Simulation summary

wurtzite BN, Sb atom occupying a B lattice site (SbB), 1-in-24 replacement
functional: r2SCAN
lattice parameter along the a axis: 2.604 Å
lattice constant c: 4.305 Å
mean distance between the dopant and its 4 nearest neighbours: 2.039 Å
relative variation of the volume per atom: 6.862 %

Al1 Cu5 Ni2 (space group Pbam)
functional: r2SCAN
lattice parameter along the a axis: 5.070 Å
lattice parameter b: 10.12 Å
lattice constant c: 3.543 Å

B2 Rh5 Sc2 Si1 (space group P4/mbm), Sb atom occupying a Si lattice site (SbSi), 1-in-4 replacement
functional: r2SCAN
lattice parameter along the a axis: 9.120 Å
lattice constant c: 3.153 Å
mean distance between the dopant and its 8 nearest neighbours: 2.678 Å
relative variation of the volume per atom: 1.867 %

As1 Ga1 In5 Sb5 (space group P3m1), Te atom occupying an As lattice site (TeAs), 1-in-4 replacement
functional: r2SCAN
lattice parameter along the a axis: 4.558 Å
lattice constant c: 22.38 Å
mean distance between the dopant and its 4 nearest neighbours: 2.962 Å
relative variation of the volume per atom: 1.506 %

Ga1 Li1 S4 Zn2 (space group I4̄2m), Cd atom occupying a Zn lattice site (CdZn), 1-in-8 replacement
functional: r2SCAN
lattice parameter along the a axis: 5.496 Å
lattice constant c: 10.61 Å
mean distance between the dopant and its 4 nearest neighbours: 2.507 Å
relative variation of the volume per atom: 1.820 %

Ge1 O4 Si1 (space group Cmmm), H atom occupying an O lattice site (HO) (next to 1 Ge and 2 Si), 1-in-16 replacement
functional: r2SCAN
lattice parameter along the a axis: 6.028 Å
lattice parameter b: 6.154 Å
lattice constant c: 2.811 Å
mean distance between the dopant and its 3 nearest neighbours: 1.916 Å
relative variation of the volume per atom: 1.878 %

Ge7 Sn5 (space group P3), Al atom occupying a Sn lattice site (AlSn) (next to 1 Ge and 3 Sn), 1-in-15 replacement
functional: r2SCAN
lattice parameter along the a axis: 7.341 Å
lattice constant c: 7.055 Å
mean distance between the dopant and its 4 nearest neighbours: 2.604 Å
relative variation of the volume per atom: -1.142 %

Mn1 O4 Ti1 (space group P2/c)
functional: HSE06
remark: not the ground state
lattice parameter along the a axis: 4.406 Å
lattice parameter b: 5.368 Å
lattice constant c: 4.853 Å
crystallographic density Dx: 4.828 g/cc
mean nearest-neighbour distance: 1.890 Å
conventional-cell β: 91.44 °

C1 Mn2 Si1 Zr1 (space group Cmcm), B atom occupying a C lattice site (BC), 1-in-6 replacement
functional: PBEsol
lattice parameter along the a axis: 3.512 Å
lattice parameter b: 10.29 Å
lattice constant c: 6.808 Å
mean distance between the dopant and its 2 nearest neighbours: 1.868 Å
relative variation of the volume per atom: 0.582 %

Ge1 Si3 (space group Pm), As atom occupying a Ge lattice site (AsGe) (next to 4 Si), 1-in-8 replacement
functional: r2SCAN
lattice parameter along the a axis: 6.733 Å
lattice parameter b: 3.869 Å
lattice constant c: 12.74 Å
mean distance between the dopant and its 4 nearest neighbours: 2.441 Å
relative variation of the volume per atom: 0.010 %

AgIn4AlTe8 (space group P-42m)
functional: r2SCAN
lattice parameter along the a axis: 6.282 Å
lattice constant c: 12.54 Å

Cd3 Hg2 Se6 Zn1 (space group Pm), Sb atom occupying a Se lattice site (SbSe) (site 5 of 6), 1-in-12 replacement
functional: r2SCAN
lattice parameter along the a axis: 7.433 Å
lattice parameter b: 4.274 Å
lattice constant c: 10.70 Å
mean distance between the dopant and its 4 nearest neighbours: 2.736 Å
relative variation of the volume per atom: 1.306 %